Simulation summary

Ga4NAs2Sb [I-42m], at 1.5 GPa | B1WC | cell volume per atom: 19.6 Å³ per atom
rhombohedral Hg5SSeTe3 [R3m], under uniaxial strain of +1% in the [0001] direction | Stillinger-Weber (force field) | cell volume per atom: 30.8 Å³ per atom